crystal & symmetry & case & functional & remark & result \\
\hline
DyNbO4 & I41/a & - & DFT-r2SCAN & - & highest lattice vibrational frequency 831 cm^-1; frequency of the uppermost LO branch as q → 0 830 cm^-1 \\
CaYCuTe2Se & Cmcm & - & r2SCAN+rVV10 and r2SCAN & - & average longitudinal optical (LO) phonon energy 24 meV \\
MgSb & Pbca, #61 & - & r2SCAN+rVV10 and r2SCAN & - & αe 0.404; electron polaron binding energy Ep 9.0 meV; effective mass of the electron polaron 0.35 mₑ; valence-band Fröhlich constant 0.578; polaronic binding energy of a hole 13 meV; hole-polaron mass m_pol 0.69 mₑ \\
Nd4Cu2O7 & C2/m & electrons & r2SCAN + spin-orbit coupling & - & Seebeck coefficient (1e+18 cm⁻³ doping, 300 K) -402 uV/K; Seebeck coefficient (1e+19 cm⁻³ doping, 300 K) -212 uV/K; Seebeck coefficient (1e+20 cm⁻³ doping, 300 K) -68 uV/K; Seebeck coefficient (1e+21 cm⁻³ doping, 300 K) -40 uV/K \\
CaMgP2O7 (calcium magnesium diphosphate) & P-1, #2 & - & DFT-r2SCAN & - & rms vibrational amplitude of P in the a direction at 298 K 0.067 angstrom; b-axis RMS displacement of P at 298 K 0.066 angstrom; P c-axis RMS displacement at 298 K 0.072 angstrom; rms vibrational amplitude of O in the a direction at 298 K 0.090 angstrom; b-axis RMS displacement of O at 298 K 0.088 angstrom; O c-axis RMS displacement at 298 K 0.096 angstrom \\
Li10B14O25Cl2 & F23, #196 & - & DFT-r2SCAN & signs depend on the cell's orientation & second-order NLO tensor element d14 -0.09 pm/V \\
Y2Mo3O12 (yttrium molybdate) & P-421m, #113 & - & DFT-r2SCAN & signs depend on the cell's orientation & piezoelectric strain coefficient d14 5.4 pC/N; piezoelectric strain coefficient d36 0.1 pC/N \\
MgHgSe2 & Cm, #8 & temperature: 300 K & r2SCAN+rVV10 & - & median group velocity vg of the heat carriers in the most thermally resistive direction 1.1 km s⁻¹; median relaxation time of heat-carrying phonons along the lowest-κ direction 13 ps \\